[DFT-PBEsol] La31Cr [Pm-3m]: lowest optical phonon frequency ω_opt(Γ) = 4 cm^-1, highest zone-centre vibrational wavenumber excluding the longitudinal-optical (LO) shift = 104 cm^-1
[r2SCAN+U] La3SmFe4O12 [Pm]: lowest optical phonon frequency ω_opt(Γ) = 85 cm^-1
[DFT (r2SCAN)] inverse trirutile WCr2O6 [P4_2/mnm, #136]: lowest optical phonon frequency ω_opt(Γ) = 93 cm^-1
[r2SCAN+rVV10] BiGe3Te6 [P21/m]: lowest optical phonon frequency ω_opt(Γ) = 20 cm^-1, highest zone-centre vibrational wavenumber excluding the longitudinal-optical (LO) shift = 180 cm^-1
[DFT (r2SCAN)] neodymium orthoferrite (FeNdO3): lowest optical phonon frequency ω_opt(Γ) = 89 cm^-1
[DFT (r2SCAN)] perovskite ScGdO3: lowest optical phonon frequency ω_opt(Γ) = 84 cm^-1
[DFT (r2SCAN)] Ti2Sc2O7 [Fd-3m, #227]: lowest optical phonon frequency ω_opt(Γ) = -122 cm^-1, highest zone-centre vibrational wavenumber excluding the longitudinal-optical (LO) shift = 836 cm^-1
[r2SCAN+U] CoAl2O4 [Fd-3m]: lowest optical phonon frequency ω_opt(Γ) = 205 cm^-1